Simulation summary

We ran DFT-r2SCAN on rhombohedral Zr3N4 (R-3m) (+0.8% biaxial strain parallel to (0001)) and found that its out-of-plane strain ε⊥ for the (0001) orientation is -0.737 %.
When rhombohedral PtNi3O6 (R3) (+2% biaxial strain parallel to (0001)) is calculated with DFT-r2SCAN, the out-of-plane strain ε⊥ for the (0001) orientation is -2.106 %.
When trigonal W2Se3Te (P3m1) (+3% biaxial strain parallel to (0001)) is calculated with r2SCAN+rVV10, the out-of-plane strain ε⊥ for the (0001) orientation is -1.337 %.
When Ba3B2Ti3O12 (P-62m) (+0.8% biaxial strain in the (0001) plane) is calculated with DFT-r2SCAN, the out-of-plane strain ε⊥ for the (0001) orientation is -0.628 %.
We ran r2SCAN+D3(BJ) on trigonal WVS3Se (P3m1) (+1.5% biaxial strain parallel to (0001)) and found that its out-of-plane strain ε⊥ for the (0001) orientation is -0.571 %.
When rhombohedral Al4P3As (R3m) (-1% biaxial strain parallel to (0001)) is calculated with DFT-r2SCAN, the out-of-plane strain ε⊥ for the (0001) orientation is 0.507 %.
When trigonal MgCdHg4Te6 (P3m1) (+1.5% biaxial strain parallel to (0001)) is calculated with DFT-r2SCAN, the out-of-plane strain ε⊥ for the (0001) orientation is -1.234 %.
When hexagonal Fe3GaSi2 (P6/mmm) (-1.6% biaxial strain parallel to (0001)) is calculated with DFT-r2SCAN, the out-of-plane strain ε⊥ for the (0001) orientation is 0.647 %.
We ran DFT-r2SCAN on rhombohedral Zn3S2Se (R3m) (+3% biaxial strain parallel to (0001)) and found that its out-of-plane strain ε⊥ for the (0001) orientation is -1.696 %.
We ran DFT-PBEsol on rhombohedral InAl3N4 (R3m) (+3.6% biaxial strain parallel to (0001)) and found that its out-of-plane strain ε⊥ for the (0001) orientation is -1.555 %.
When trigonal InAlP2 (P3m1) (+3% biaxial strain parallel to (0001)) is calculated with DFT-r2SCAN, the out-of-plane strain ε⊥ for the (0001) orientation is -1.355 %.
We ran DFT-r2SCAN on In2NP (P3m1) (+0.75% biaxial strain in the (0001) plane) and found that its out-of-plane strain ε⊥ for the (0001) orientation is -0.564 %.
When hexagonal Hf2S (P63/mmc) (+1.5% biaxial strain parallel to (0001)) is calculated with DFT-r2SCAN, the out-of-plane strain ε⊥ for the (0001) orientation is -0.919 %.
When 10H-ZnS (-2.4% biaxial strain parallel to (0001)) is calculated with DFT-r2SCAN, the out-of-plane strain ε⊥ for the (0001) orientation is 1.526 %.
When Pb2CdI6 (P-31m) (-1.5% biaxial strain in the (0001) plane) is calculated with HSE06+D3, the out-of-plane strain ε⊥ for the (0001) orientation is 1.288 %.
When trigonal KCaBiI6 (P312) (+0.8% biaxial strain parallel to (0001)) is calculated with DFT-r2SCAN, the out-of-plane strain ε⊥ for the (0001) orientation is -0.985 %.
When rhombohedral Zr3SeS5 (R3) (+0.5% biaxial strain parallel to (0001)) is calculated with HSE06+D3, the out-of-plane strain ε⊥ for the (0001) orientation is -0.196 %.
We ran DFT-r2SCAN on trigonal MgCdSSe (P3m1) (+2% biaxial strain parallel to (0001)) and found that its out-of-plane strain ε⊥ for the (0001) orientation is -1.881 %.
When In5N2PAs2 (R3m) (+2.4% biaxial strain in the (0001) plane) is calculated with DFT-r2SCAN, the out-of-plane strain ε⊥ for the (0001) orientation is -1.508 %.
When In2Al5As4P3 (R3m) (+1% biaxial strain in the (0001) plane) is calculated with DFT-r2SCAN, the out-of-plane strain ε⊥ for the (0001) orientation is -0.505 %.
When trigonal ZrTi2Ni3Si3 (P3m1) (-1.5% biaxial strain parallel to (0001)) is calculated with DFT-r2SCAN, the out-of-plane strain ε⊥ for the (0001) orientation is 1.049 %.
We ran r2SCAN+rVV10 on trigonal Zr2S3Te (P3m1) (-1% biaxial strain parallel to (0001)) and found that its out-of-plane strain ε⊥ for the (0001) orientation is 0.504 %.
When trigonal AlB5N6 (P3m1) (+2.25% biaxial strain parallel to (0001)) is calculated with DFT-r2SCAN, the out-of-plane strain ε⊥ for the (0001) orientation is -0.375 %.
We ran DFT-HSE06 on rhombohedral Ga4AlPAs4 (R3m) (-2.25% biaxial strain parallel to (0001)) and found that its out-of-plane strain ε⊥ for the (0001) orientation is 1.040 %.